Simulation summary

| compound | symmetry | case | theory | average DOS within approximately ±0.4 eV of the Fermi level [states/eV per atom] |
|---|---|---|---|---|
| orthorhombic TiMo$_{5}$PtAl | #25 | $\mathrm{Mo_{Pt}}^{0}$ center, 32-site supercell | vdW-DF2 | 0.928 |